r2SCAN run on orthorhombic Co1 Ir1 (No. 51) finished: volume = 12.6 Å³/atom
HSE06 run on Be2Si3CN4 (P21) finished: volume = 8.7 Å³/atom
r2SCAN+rVV10 run on monoclinic ordered In0.5GaAl0.5O3 (No. 15) finished: volume = 10.9 Å³/atom
r2SCAN+rVV10 run on monoclinic As4 K4 Pd1 Pt1 (No. 12) finished: volume = 27.4 Å³/atom